Calculated properties

We ran DFT (r2SCAN) on monoclinic Na$_{2}$PaScSe$_{4}$ [P2/m, no. 10] and found that its magnitude of m$_{s}$(Sc) with SOC is 0.23 μB and its magnitude of m$_{s}$(Pa) with SOC is 1.07 μB.

We ran r2SCAN shifted to the HSE06 gap on hexagonal Cs$_{3}$F$_{8}$Nb [P6$_{3}$mc, no. 186] and found that its direct absorption edge (α = 1 μm⁻¹) is 5.35 eV, its theoretical E$_{onset}$ − E$_{g}$ is 0.15 eV, its direct absorption edge (α = 10 μm⁻¹) is 7.60 eV, its α$_{dir}$(589 nm) is 0.00 per μm and its limiting efficiency of a 0.5-micrometre-thick solar cell based on the direct absorption spectrum is 0.0 %.